{"compound": "Ti8Si7Ge", "space_group": "Fmmm", "method": "PET-MAD-S 1.6 (machine-learned potential)", "E_form [eV atom⁻¹]": -0.53}
{"compound": "WMoO6", "space_group": "P4cc, tetragonal", "system": "-0.5% biaxial strain in the (001) plane", "method": "DFT (LDA)", "remark": "doubtful", "harmonic average of the effective mass of holes over crystal directions [m0]": 1.791}
{"compound": "SiO2", "space_group": "I4/mmm, tetragonal", "system": "at 9 GPa", "method": "DFT (r2SCAN)", "remark": "doubtful", "harmonic average of the effective mass of holes over crystal directions [m0]": 1.779}
{"compound": "AuAg3", "space_group": "P63/mmc", "method": "PBE+D3(BJ)", "E_form [eV atom⁻¹]": -0.04}
{"compound": "VTaO4", "space_group": "I-4m2, tetragonal", "system": "spins alternating (110) planes", "method": "DFT (r2SCAN)", "net magnetization [μB per atom]": 0.00}
{"compound": "RuCoSi4", "space_group": "R-3m", "system": "at 2.5 GPa", "method": "DFT (LDA)", "average DOS within approximately ±0.2 eV of the Fermi level [states/eV per atom]": 0.348}
{"compound": "B3 AlP", "method": "GFN1-xTB (tight binding)", "average volume per atom [Å³ per atom]": 21.5}
{"compound": "Ca4SbBiO", "space_group": "I4mm, tetragonal", "method": "MACE-MPA-0 (machine-learned potential)", "modulus of rigidity (Hill average) [GPa]": 31.16, "isotropic Young's modulus in the Voigt–Reuss–Hill (VRH) scheme [GPa]": 75.52, "second-order elastic constant C11 [GPa]": 89.80, "second-order elastic constant C12 [GPa]": 25.98, "second-order elastic constant C13 [GPa]": 23.56, "second-order elastic constant C33 [GPa]": 70.10}
{"compound": "GeSi2O6", "space_group": "C222", "system": "+0.5% uniaxial strain along [001]", "method": "DFT-PBE", "CBM effective mass [m0]": 0.54}
{"compound": "BaCaMg2O4", "space_group": "P4/mmm, tetragonal", "method": "MACE-MPA-0 (machine-learned potential)", "remark": "without LO-TO splitting", "highest phonon wavenumber at q = 0 (without LO–TO splitting) [cm⁻¹]": 523}
{"compound": "Li2LaNdO4", "space_group": "I-4m2, tetragonal", "method": "DFT-PBEsol", "average volume per atom [Å³ per atom]": 14.8}
{"compound": "SrCuP", "space_group": "P63/mmc, hexagonal", "method": "DFT-PBEsol", "E_form [eV atom⁻¹]": -0.86}
{"compound": "Mg2SnGeO6", "space_group": "R3, rhombohedral", "method": "DFT-PBE", "E_form [eV atom⁻¹]": -2.06}
{"compound": "FePdNi6", "space_group": "P4/mmm", "method": "DFT (r2SCAN)", "average DOS within approximately ±0.2 eV of the Fermi level [states/eV per atom]": 0.886, "DOS spin polarization near EF [%]": -67.45, "highest spin moment of any atom [Bohr magnetons]": 3.115}
{"compound": "Pb2TiZrO6", "space_group": "P4/mmm", "method": "DFT (r2SCAN)", "E_form [eV atom⁻¹]": -2.63}
{"compound": "Mg3CuS4", "space_group": "P-6m2, hexagonal", "method": "SevenNet-l3i5 (machine-learned potential)", "E_form [eV atom⁻¹]": -1.01}